Compound; System; Theory; (4+/3+) transition level above the valence band [eV]; (4+/3+) transition level below the conduction band [eV]; (3+/2+) triple donor level above the valence band [eV]; (3+/2+) triple donor level below the conduction band [eV]
ZB indium monophosphide; Ti interstitial; DD-RSH-CAM; 0.00; 1.45; 0.43; 1.03